Simulation summary

[the free ion's multiplets] CmNiSnH2 in P63/mmc: effective magnetic moment of the free f ion at room temperature = 7.7 Bohr magnetons
[DFT-r2SCAN] hexagonal YZnPO in P6_3mc: misfit strain for the best symmetry-preserving match to Si(111) = 0.4 %, area of the smallest cell lattice-matched to silicon (111) to within 2% = 13 Å², epitaxial strain on Si(111) (best simple symmetry-preserving lattice match) = 0.4 %, epitaxial strain on Si(111) (best simple match) = 0.4 %
[DFT-r2SCAN] tetragonal KCoO2 in I-42d: calculated smallest direct band-gap energy Eg,dir = 0.19 eV
[DFT-r2SCAN] tetragonal Mn5Ni8Cu3Ga4 in I4mm: E_f = -0.30 eV atom⁻¹
[DFT-r2SCAN] tetragonal Mn2Fe9Co9 in P4/mmm: maximum on-site magnetic moment = 3.34 Bohr magnetons, magnetisation μ0M = 2.39 T, absolute DOS spin polarization at EF = 33 %, energetic preference for ferromagnetism over the lowest-lying alternative ordering = 84 meV per magnetic atom
[DFT-r2SCAN] YZnAsO in R-3m: E_f = -2.03 eV atom⁻¹
[DFT-r2SCAN] trigonal K6MoPO6F5 in P3m1: cell volume per atom = 17.1 Å3/atom
[PBEsol+DMFT at 600 K] tetragonal Be2CoS3 in I-4m2, double counting: following, kelvin: 600: spectral weight on magnetic ions normalised to the total at the poorer edge of the DMFT energy gap, assigned 0 if there is no gap or a broad band sets it = 44 %
[r²SCAN+U] orthorhombic CrVO3 in Cmcm: cell volume per atom = 10.4 Å3/atom
[DFT-r2SCAN] trigonal CaMgFeAs2 in P3m1: calculated smallest direct band-gap energy Eg,dir = 0.54 eV
[DFT-r2SCAN] cubic MnBe in Pm-3m: maximum on-site magnetic moment = 2.79 Bohr magnetons, magnetisation μ0M = 1.59 T, absolute DOS spin polarization at EF = 53 %, energetic preference for ferromagnetism over the lowest-lying alternative ordering = 53 meV per magnetic atom
[r²SCAN+rVV10] MnBiAsO in P4/nmm: E_f = -0.74 eV atom⁻¹